First-principles data

At the ωB97M-V/SMD//B3LYP-D4 with no outer waters level, aqueous [TaF2(OH)3(H2O)] (distorted octahedral, singlet) shows an intrinsic atomic orbital charge on Ta of 2.07 e, a mean intrinsic atomic orbital charge per F ligand of -0.57 e, a mean intrinsic atomic orbital charge per hydroxide ligand of -0.37 e, an intrinsic atomic orbital charge on the water ligand of 0.19 e and an intrinsic atomic orbital charge on the most positive H of 0.444 e.

According to ωB97M-V/SMD//B3LYP-D4 with no outer waters, the water-solvated [Ta(C6H5O)(OH)4(H2O)] complex (octahedral, singlet, ligand bound by 1 phenolic O; ligand, in any protonation state: phenolate) has an intrinsic atomic orbital charge on Ta of 1.98 e, an intrinsic atomic orbital charge on the phenolate ligand of -0.50 e, a mean intrinsic atomic orbital charge per hydroxide ligand of -0.41 e, an intrinsic atomic orbital charge on the water ligand of 0.17 e and an intrinsic atomic orbital charge on the most positive H of 0.437 e.